Computed values

We ran a collision-limit estimate on CCSD(T)//PBE0-D3(BJ) on the gas-phase reaction CuF → Cu + F (remark: not checked against measurements; a large T1 diagnostic; the program warned about an electronic state) and found that its log10 of an upper bound on the high-pressure rate constant in s⁻¹ (200 °C) is -29.9, its log10 of an upper bound on the high-pressure rate constant in s⁻¹ (300 °C) is -22.1 and its log10 of an upper bound on the high-pressure rate constant in s⁻¹ (400 °C) is -16.5.
We ran a collision-limit estimate on ωB97M(2)//PBE0-D3(BJ) on the gas-phase reaction InMe2(NiPr2) → InMe2 + NiPr2 (remark: not checked against measurements) and found that its log10 of an upper bound on the high-pressure rate constant in s⁻¹ (400 °C) is -0.4.
When the gas-phase reaction Ru(C5Me5)2 → Ru(C5Me5) + C5Me5 is calculated with a collision-limit estimate on ωB97M(2)//PBE0-D3(BJ) (remark: not checked against measurements; far from the other functionals), the log10 of an upper bound on the high-pressure rate constant in s⁻¹ (200 °C) is -49.4, the log10 of an upper bound on the high-pressure rate constant in s⁻¹ (300 °C) is -37.0 and the log10 of an upper bound on the high-pressure rate constant in s⁻¹ (400 °C) is -28.3.
We ran a collision-limit estimate on r²SCAN-D4//PBE0-D3(BJ) on the gas-phase reaction TiF(OMe)3 → TiF(OMe)2 + OMe (remark: not checked against measurements) and found that its log10 of an upper bound on the high-pressure rate constant in s⁻¹ (200 °C) is -24.8, its log10 of an upper bound on the high-pressure rate constant in s⁻¹ (300 °C) is -17.1 and its log10 of an upper bound on the high-pressure rate constant in s⁻¹ (400 °C) is -11.6.
We ran a collision-limit estimate on ωB97M-V//PBE0-D3(BJ) on the gas-phase reaction Cr(CO)5(NMe3) → Cr(CO)5 + NMe3 (remark: not checked against measurements) and found that its log10 of an upper bound on the high-pressure rate constant in s⁻¹ (200 °C) is 5.1, its log10 of an upper bound on the high-pressure rate constant in s⁻¹ (300 °C) is 7.4 and its log10 of an upper bound on the high-pressure rate constant in s⁻¹ (400 °C) is 9.0.
When the gas-phase reaction Hf(NMe2)(OMe)3 → Hf(OMe)3 + NMe2 is calculated with a collision-limit estimate on ωB97M(2)//PBE0-D3(BJ) (remark: not checked against measurements), the log10 of an upper bound on the high-pressure rate constant in s⁻¹ (200 °C) is -22.1, the log10 of an upper bound on the high-pressure rate constant in s⁻¹ (300 °C) is -14.9 and the log10 of an upper bound on the high-pressure rate constant in s⁻¹ (400 °C) is -9.8.
When the gas-phase reaction TiCpF3 → TiCpF2 + F is calculated with a collision-limit estimate on ωB97M-V//PBE0-D3(BJ) (remark: not checked against measurements), the log10 of an upper bound on the high-pressure rate constant in s⁻¹ (200 °C) is -37.8, the log10 of an upper bound on the high-pressure rate constant in s⁻¹ (300 °C) is -28.2 and the log10 of an upper bound on the high-pressure rate constant in s⁻¹ (400 °C) is -21.4.